Computed values

SrNiCuSi (P-6m2), (11-20) surface, 8.1 Å film / GGA-PBEsol / DOS near EF (about ±0.2 eV) 0.659 states/eV per atom
(112̄0)-oriented rhombohedral Nb₃WC₄ surface (#166), film thickness 4.7 Å / r²SCAN+SOC / DOS near EF (about ±0.2 eV) 0.534 states/eV per atom
trigonal Pt₂PdSn₆ (#164) / LDA / DOS near EF (about ±0.2 eV) 0.350 states/eV per atom
(101̄1)-oriented rhombohedral Pt₇Ag₆ surface (#166), film thickness 13.5 Å / HISS / DOS near EF (about ±0.2 eV) 0.355 states/eV per atom
V2Mo3Cr4 (P-3m1), (10-10) surface, 3.6 Å film / HSE / DOS near EF (about ±0.2 eV) 0.763 states/eV per atom
Hf3S4SeTe (Cm) / vdW-DF3-opt2 / DOS near EF (about ±0.2 eV) 0.109 states/eV per atom
(100)-oriented tetragonal HfCuGeSi surface (#129), film thickness 11.1 Å / TASK / DOS near EF (about ±0.2 eV) 0.374 states/eV per atom
Mg3Sc4Cu (P4/mmm), (110) surface, 4.6 Å film / HSE / DOS near EF (about ±0.2 eV) 0.606 states/eV per atom
(101)-oriented tetragonal Zr₃Fe₂Rh surface (#123), film thickness 12.0 Å / r²SCAN / DOS near EF (about ±0.2 eV) 0.687 states/eV per atom / spin polarization near the Fermi level 7.96 % / maximum site-projected spin moment 2.880 μB
(001)-oriented monoclinic Pd₅Se₂ surface (#15), film thickness 8.2 Å / GGA-PBEsol / DOS near EF (about ±0.2 eV) 0.646 states/eV per atom
rhombohedral BaPdGe₂ (#166) / GGA-PBEsol / DOS near EF (about ±0.2 eV) 0.358 states/eV per atom / average Fermi velocity 5.685 10⁵ m/s / Voigt–Reuss–Hill shear modulus 25.40 GPa / Young's modulus (Voigt–Reuss–Hill average) 67.83 GPa / single-crystal elastic constant C11 125.0 GPa / single-crystal elastic constant C12 66.31 GPa
monoclinic HfZr₂TiTe₈ (#10), isolated sheet, 2-layer stack / MVS (remark: doubtful) / DOS near EF (about ±0.2 eV) 0.202 states/eV per atom
monoclinic TiMn₂S₆ (#12), isolated sheet, 2-layer stack / TM / DOS near EF (about ±0.2 eV) 0.113 states/eV per atom / spin polarization near the Fermi level -28.64 % / maximum site-projected spin moment 2.873 μB
monoclinic La₄RuZn₂ (#12) / r²SCAN / DOS near EF (about ±0.2 eV) 0.845 states/eV per atom
VRu, (110) film, about 8 Å thick, with Cu for the outermost Ru / LDA / DOS near EF (about ±0.2 eV) 1.356 states/eV per atom / spin polarization near the Fermi level 12.46 % / maximum site-projected spin moment 1.473 μB
(100)-oriented tetragonal Hf₄VN₄ surface (#87), film thickness 13.8 Å / BEEF-vdW / DOS near EF (about ±0.2 eV) 0.467 states/eV per atom